DFT results

formula & symmetry & system & method & remark & result & experiment \\
\hline
KNi2S2 & #139 & - & SevenNet-l3i5 (machine-learned potential) & - & c44 3.35 GPa; Voigt-Reuss-Hill Poisson ratio ν_VRH 0.333; polycrystalline P-wave velocity 2.666 km/s; transverse elastic wave velocity in the polycrystal 1.335 km/s; elastic Debye temperature θ_D 168.7 K & - \\
C3H10Cl2N2O4 & P-1 & - & HSE06+D3(BJ) & - & CBM effective mass 1.63 m_0 & - \\
RbCO & I4/mmm & - & PBEsol & - & CBM effective mass 0.61 m_0 & - \\
In6Al2Sb3As5 & #160 & - & PET-OMat-S (machine-learned potential) & - & c44 21.69 GPa; Voigt-Reuss-Hill Poisson ratio ν_VRH 0.279; empirically predicted hardness H_V 3.601 GPa; polycrystalline P-wave velocity 3.931 km/s; transverse elastic wave velocity in the polycrystal 2.176 km/s; elastic Debye temperature θ_D 230.9 K & - \\
Li2Lu2Pd2SnSi & #160 & - & LDA & doubtful: it includes the strain energy of another functional's geometry & formation energy per atom -0.78 eV per atom & - \\
CdPo & #216 & - & r2SCAN & - & lattice parameter a 6.752 Å; ρ_calc 6.934 g/cm³; mean nearest-neighbour (NN) spacing 2.924 Å & a = 6.665 Å (sphalerite, 298 K), density 7.2 g/cm³ (sphalerite) \\
P4Se2S3 & C2/c & - & HSE06+D3(BJ) & - & strong optical absorption onset E_onset at 10 μm⁻¹ 2.152 eV; power reflection coefficient at 589 nm 31.96 %; refractive index n (λ = 589 nm) 3.563; refractive index n (λ = 193 nm) 2.334; k (193 nm) 1.544 & - \\
MgVF6 & #12 & (100)-plane biaxial strain: +1% & HISS & - & total magnetic moment per atom 0.12 μ_B/atom & - \\